gas-phase dissociation BH2Me → BH2 + CH3 | r2SCAN-D4//ωB97X-D3(BJ) (remark: not checked against measurements) | bond cleavage energy at 0 K: 4.21 eV
gas-phase dissociation MoF5(NHtBu) → MoF5 + NHtBu | ωB97M-V//ωB97X-D3(BJ) (remark: not checked against measurements) | bond cleavage energy at 0 K: 1.99 eV
gas-phase dissociation HfPhCl3 → HfCl3 + Ph | PBE0-D3(BJ)//ωB97X-D3(BJ) (remark: not checked against measurements) | bond cleavage energy at 0 K: 3.75 eV
the gas-phase dissociation CoCl2(NH2) → CoCl(NH2) + Cl | CCSD(T)//ωB97X-D3(BJ) (remark: not checked against measurements) | bond cleavage energy at 0 K: 2.25 eV
the gas-phase dissociation C6F12O → CF3CFC(O)CF2CF3 + CF3, parent molecule: perfluoro(2-methyl-3-pentanone) | B2GP-PLYP-D3(BJ)//ωB97X-D3(BJ) (remark: not checked against measurements) | bond cleavage energy at 0 K: 3.34 eV
gas-phase dissociation iPrCp → C5H4 (SMILES [C]1C=CC=C1) + iPr, parent molecule: isopropylcyclopentadienyl radical | CCSD(T)//ωB97X-D3(BJ) (remark: not checked against measurements) | bond cleavage energy at 0 K: 4.37 eV
gas-phase dissociation SiMeEt → SiEt + CH3 | CCSD(T)//ωB97X-D3(BJ) (remark: not checked against measurements) | bond cleavage energy at 0 K: 3.14 eV
As(NCO)3 → As(NCO)2 + NCO (gas phase) | B2GP-PLYP-D3(BJ)//ωB97X-D3(BJ) (remark: not checked against measurements) | bond cleavage energy at 0 K: 3.38 eV
GeI + Br channel of gas-phase GeBrI dissociation | r2SCAN-D4//ωB97X-D3(BJ) (remark: not checked against measurements) | bond cleavage energy at 0 K: 3.43 eV
gas-phase dissociation SiHMeCl2 → SiHCl2 + CH3 | B2GP-PLYP-D3(BJ)//ωB97X-D3(BJ) (remark: not checked against measurements) | bond cleavage energy at 0 K: 3.87 eV
gas-phase dissociation Zn(SMe)2 → Zn(SMe) + SMe | r2SCAN-D4//ωB97X-D3(BJ) (remark: not checked against measurements) | bond cleavage energy at 0 K: 3.20 eV
CoO + I channel of gas-phase CoOI dissociation | B2GP-PLYP-D3(BJ)//ωB97X-D3(BJ) (remark: not checked against measurements; spin-contaminated) | bond cleavage energy at 0 K: 3.52 eV
TaF(OH) + F channel of gas-phase TaF2(OH) dissociation | ωB97M-V//ωB97X-D3(BJ) (remark: not checked against measurements; a ground state's spin is unsure) | bond cleavage energy at 0 K: 6.77 eV
PCl3 + Cl channel of gas-phase PCl4 dissociation | PBE0-D3(BJ)//ωB97X-D3(BJ) (remark: not checked against measurements) | bond cleavage energy at 0 K: 1.13 eV
BiF + O channel of gas-phase BiOF dissociation | CCSD(T)//ωB97X-D3(BJ) (remark: not checked against measurements) | bond cleavage energy at 0 K: 3.70 eV
SBr + Br channel of gas-phase SBr2 dissociation | PBE0-D3(BJ)//ωB97X-D3(BJ) (remark: not checked against measurements) | bond cleavage energy at 0 K: 2.10 eV
the gas-phase dissociation TaF3Cl2 → TaF3Cl + Cl | ωB97M-V//ωB97X-D3(BJ) (remark: not checked against measurements) | bond cleavage energy at 0 K: 4.12 eV
MoCl2(OH) → MoCl2 + OH (gas phase) | CCSD(T)//ωB97X-D3(BJ) (remark: not checked against measurements) | bond cleavage energy at 0 K: 4.30 eV
the gas-phase dissociation TiCl2I → TiCl2 + I | B2GP-PLYP-D3(BJ)//ωB97X-D3(BJ) (remark: not checked against measurements) | bond cleavage energy at 0 K: 3.08 eV
gas-phase dissociation GeCl4(py) → GeCl3(py) + Cl, py: pyridine | PBE0-D3(BJ)//ωB97X-D3(BJ) (remark: not checked against measurements) | bond cleavage energy at 0 K: 3.24 eV
PF3 + F channel of gas-phase PF4 dissociation | CCSD(T)//ωB97X-D3(BJ) (remark: not checked against measurements) | bond cleavage energy at 0 K: 2.33 eV
dissociation of gaseous S2Cl2 into two SCl fragments, parent molecule: disulfur dichloride | ωB97M-V//ωB97X-D3(BJ) (remark: not checked against measurements) | bond cleavage energy at 0 K: 2.62 eV
gas-phase dissociation SnMe(OH)2 → SnMe(OH) + OH | CCSD(T)//ωB97X-D3(BJ) (remark: not checked against measurements) | bond cleavage energy at 0 K: 2.41 eV
the gas-phase dissociation GaCl2(NSi2H6) → GaCl(NSi2H6) + Cl | CCSD(T)//ωB97X-D3(BJ) (remark: not checked against measurements) | bond cleavage energy at 0 K: 4.30 eV
gas-phase dissociation TiMeCl3 → TiMeCl2 + Cl | PBE0-D3(BJ)//ωB97X-D3(BJ) (remark: not checked against measurements) | bond cleavage energy at 0 K: 4.16 eV
AlCl2(PH3) + Cl channel of gas-phase AlCl3(PH3) dissociation | ωB97M-V//ωB97X-D3(BJ) (remark: not checked against measurements) | bond cleavage energy at 0 K: 5.28 eV
the gas-phase dissociation ZrF4(NHMe2) → ZrF3(NHMe2) + F | ωB97M-V//ωB97X-D3(BJ) (remark: not checked against measurements) | bond cleavage energy at 0 K: 6.78 eV
gas-phase dissociation i-C3F7I → CF3CFICF2 + F, parent molecule: heptafluoro-2-iodopropane | PBE0-D3(BJ)//ωB97X-D3(BJ) (remark: not checked against measurements) | bond cleavage energy at 0 K: 4.96 eV
Cu(NH2)(g) dissociating to Cu(g) and NH2(g) | B2GP-PLYP-D3(BJ)//ωB97X-D3(BJ) (remark: not checked against measurements) | bond cleavage energy at 0 K: 2.54 eV
gas-phase dissociation Ru(PhEt)(cod) → Ru(cod) + PhEt, PhEt: ethylbenzene, cod: 1,5-cyclooctadiene | B2GP-PLYP-D3(BJ)//ωB97X-D3(BJ) (remark: not checked against measurements) | bond cleavage energy at 0 K: 2.97 eV
CH3CHBr + H channel of gas-phase C2H5Br dissociation, parent molecule: bromoethane | PBE0-D3(BJ)//ωB97X-D3(BJ) (remark: not checked against measurements) | bond cleavage energy at 0 K: 3.99 eV
BF2(OH2) → BF2 + H2O (gas phase) | CCSD(T)//ωB97X-D3(BJ) (remark: not checked against measurements) | bond cleavage energy at 0 K: 0.18 eV